First-principles data

Task: estimate the rev-vdW-DF2 result for trimethylaluminium on clean Nb(110) (coverage 0.81 per nm², intact) (remark: the same calculation in r2SCAN+rVV10 missed its lab check; at best metastable, as a reacted form is lower in r2SCAN+rVV10).
Answer: adsorption energy relative to ½ Al2Me6 -1.46 eV

Task: estimate the ωB97M-V//r2SCAN+rVV10 result for the AlCl3/amorphous Al2O3 adsorption system with a bare substrate (coverage 0.90 per nm², intact) (remark: not checked against measurements; partly dissociated, with a bond stretched by over 18%; one small patch, and a learned potential made the glass; a bond of the surface opens).
Answer: energy of adsorption from half an isolated Al2Cl6 molecule -2.84 eV

Q: What does vdW-DF2 give for AlMe3 adsorbed on θ-TaN(0001), with a full layer of NH in the places of the next N (coverage 1.12 per nm², intact) (remark: not checked against measurements; an idealized termination)?
A: The adsorption energy relative to ½ Al2Me6 is -0.15 eV.

Q: What does vdW-DF2 give for Al(CH3)2Cl/Ti(0001) (clean surface) (coverage 0.84 per nm², intact) (remark: the same calculation in r2SCAN+rVV10 missed its lab check; at best metastable, as a reacted form is lower in r2SCAN+rVV10)?
A: The adsorption energy relative to half a free dimethylaluminum chloride molecule, [AlMe2Cl]2 is -0.38 eV.

Task: estimate the r2SCAN+rVV10 result for the reaction GaCl(g) → GaCl* (adsorption of a growth species) on clean InP(001)-2×4 with mixed dimers (2.77 nm² cell) (remark: not checked against measurements; a bond of the slab itself opens).
Answer: adsorbate binding energy Eb (negative if bound) -1.30 eV

Task: estimate the r2SCAN+rVV10 on rescaled rev-vdW-DF2 geometries result for the C adatom on Rh(110) (1.6 C atoms/nm², most stable site) (remark: the same calculation in rev-vdW-DF2 missed its lab check on pure metals).
Answer: C adatom binding energy (gas reference: CH4 − 2 H2, exothermic negative) 1.22 eV

Q: What does RPBE-D3//r2SCAN+rVV10 give for AlMe3 adsorbed on hydroxylated anatase TiO2(001), with 4.7 terminal OH per nm² (coverage 0.78 per nm², intact) (remark: not checked against measurements; the real surface's reconstruction is left out; at best metastable, as a reacted form is lower in r2SCAN+rVV10)?
A: The adsorption energy relative to ½ Al2Me6 is -0.76 eV.

Q: What does rev-vdW-DF2 give for the carbon atom adsorbed on the Ni/Si termination of NiSi(111) (axes b < a < c, 1.3 C atoms/nm², most stable site) (remark: this method missed its lab check on pure metals)?
A: The C adatom binding energy (gas reference: CH4 − 2 H2, exothermic negative) is 1.97 eV.

Q: What does RPBE on rescaled rev-vdW-DF2 geometries give for atomic Si on the Al-terminated Al3Ta(110) surface (1.4 Si atoms/nm², most stable site) (remark: the same calculation in rev-vdW-DF2 missed its lab check on pure metals; metastable, as a structure with a displaced host atom lies lower)?
A: The adsorption energy (Si taken from solid Si, negative if exothermic) is 0.59 eV.

Task: estimate the HSE06-D3(BJ)//r2SCAN+rVV10 result for the reaction InCH3(g) → InCH3* (adsorption of a growth species) on clean GaN(11-20) (1.14 nm² cell) (remark: not checked against measurements; includes a rearrangement of the surface).
Answer: adsorbate binding energy Eb (negative if bound) -2.46 eV

Task: estimate the rev-vdW-DF2 result for AlMe3 adsorbed on bare Cu(110) (coverage 0.93 per nm², intact) (remark: the same calculation in r2SCAN+rVV10 missed its lab check).
Answer: adsorption energy relative to ½ Al2Me6 -0.93 eV

Task: estimate the rev-vdW-DF2 result for AlMe2Cl adsorbed on TiN(111), with a full layer of O in the places of the next N, and H on one O in three (coverage 1.08 per nm², intact) (remark: not checked against measurements; an idealized termination).
Answer: adsorption energy relative to half a free dimethylaluminum chloride molecule, [AlMe2Cl]2 -1.10 eV

Task: estimate the RPBE-D3//r2SCAN+rVV10 result for AlMe2Cl adsorbed on AlN(10-10), with one NH2 on each top Al and one H on each top N (coverage 1.08 per nm², intact) (remark: not checked against measurements).
Answer: adsorption energy relative to half a free dimethylaluminum chloride molecule, [AlMe2Cl]2 -1.08 eV

Q: What does ωB97M-V//r2SCAN+rVV10 give for AlMe2Cl adsorbed on fluorinated bixbyite In2O3(111), with 3.4 bridging F per nm² (coverage 0.56 per nm², intact) (remark: not checked against measurements; at best metastable, as a reacted form is lower in r2SCAN+rVV10)?
A: The adsorption energy relative to half a free dimethylaluminum chloride molecule, [AlMe2Cl]2 is -1.76 eV.

Task: estimate the RPBE-D3(0) on r2SCAN+rVV10 geometries result for one Xe atom on free-standing monolayer h-BN with a ten-atom hole (two fused rings) whose 8 rim atoms each carry one H (the relaxed defect's two sides differ, and one is called the upper) (remark: r2SCAN+rVV10 missed its lab check on the few such cases measured).
Answer: adsorption energy (in its physisorption well on the upper side, negative if bound) -0.148 eV and adsorption energy (in its physisorption well on the way out below, negative if bound) -0.197 eV

Task: estimate the ωB97M-V//r2SCAN+rVV10 result for the reaction GaCH3(g) → GaCH3* (adsorption of a growth species) on clean AlAs(110) (1.36 nm² cell) (remark: not checked against measurements).
Answer: adsorbate binding energy Eb (negative if bound) -1.66 eV